DFT results

At the r2SCAN+rVV10 level, Fr₄H₂S [No. 122] shows an energy above hull of 21 meV/atom, a density of 5.92 g/cm³ and a formation energy with spin-orbit coupling of -0.623 eV/atom.
According to DFT (r2SCAN), Mg₂PSe [No. 8] has an energy above hull of 105 meV/atom, a cohesive energy of 3.32 eV/atom and a density of 2.72 g/cm³.